Calculated properties

compound; space group; case; method; remark; result
Fe₃Ni₂; -; (0001) surface slab, roughly 8 Å in thickness, a {111} face of the cubic parent, outermost iron substituted with molybdenum; WC; doubtful; "N(E) within ~0.2 eV of E_F 1.146 states/eV per atom; spin polarization ratio near the Fermi energy -16.74 %; maximum local spin moment 2.397 μB"
Ni₂AsBi; P-6m2, No. 187; -; LDA; -; "N(E) within ~0.2 eV of E_F 0.601 states/eV per atom; average Fermi velocity 5.654 10⁵ m/s"
TiNbRu₄Al₂ (10-10) surface; R-3m, No. 166; thickness t = 5.0 Å; PBE; -; N(E) within ~0.2 eV of E_F 0.793 states/eV per atom
CeNi2SiGe; I4mm; (100) surface, 6.1 Å film; PBE; doubtful; N(E) within ~0.2 eV of E_F 1.962 states/eV per atom
NbMn (010) surface; Cmmm, No. 65; thickness t = 6.7 Å; LDA; -; "N(E) within ~0.2 eV of E_F 1.254 states/eV per atom; spin polarization ratio near the Fermi energy 0.31 %; maximum local spin moment 1.504 μB"
CoCu₃; Cmcm, No. 63; -; PBEsol; -; "N(E) within ~0.2 eV of E_F 0.777 states/eV per atom; spin polarization ratio near the Fermi energy -59.18 %; maximum local spin moment 1.548 μB"
Sc₃CoC₄ (100) surface; Immm, No. 71; thickness t = 6.8 Å; LDA; -; N(E) within ~0.2 eV of E_F 0.717 states/eV per atom
rutile MoO₂ (001) surface; -; thickness t = 7.9 Å; PBEsol; doubtful: the cells may differ in a second way, such as a distortion that only some of them made, so their differences needn't come from the stated change; "N(E) within ~0.2 eV of E_F 0.545 states/eV per atom; maximum local spin moment 0.000 μB"
hexagonal NbB₂ (11-20) surface; -; thickness t = 9.3 Å; LDA; doubtful; N(E) within ~0.2 eV of E_F 0.318 states/eV per atom
InPN₂; P3m1, No. 156; isolated sheet, layer number N = 1; LDA; -; N(E) within ~0.2 eV of E_F 0.225 states/eV per atom
TiSeTe; P3m1, No. 156; isolated sheet, N = 3 layers; PBE+rVV10L; -; N(E) within ~0.2 eV of E_F 0.426 states/eV per atom
LiMoC₂; R-3m, No. 166; -; LDA; -; "N(E) within ~0.2 eV of E_F 0.363 states/eV per atom; average Fermi velocity 4.368 10⁵ m/s"